Simulation summary

Task: estimate the HSE06 result for Mn4SiSe2 in I4/mmm.
Answer: calculated minimum direct band gap 1.48 eV

Task: estimate the r2SCAN result for In2W3N6 in Cm.
Answer: net magnetization 0.00 μB/atom